Computed values

[r2SCAN meta-GGA] Sr2PtAuZn2Si4 (C222): mean nearest-neighbour (NN) distance of platinum for a coordination number of 4 = 2.474 Å
[r2SCAN meta-GGA] Pt₂NiB₃ (C2/m, no. 12): mean nearest-neighbour (NN) distance of platinum for a coordination number of 4 = 2.134 Å, mean nearest-neighbour (NN) distance of nickel for a coordination number of 4 = 2.014 Å
[r2SCAN+rVV10] PtPdTe₂O₆ (P1̄, no. 2): mean nearest-neighbour (NN) distance of platinum for a coordination number of 4 = 2.012 Å
[r2SCAN meta-GGA] Na4PdPtSe4 (Cm): mean nearest-neighbour (NN) distance of platinum for a coordination number of 4 = 2.481 Å, mean nearest-neighbour (NN) distance of palladium for a coordination number of 4 = 2.487 Å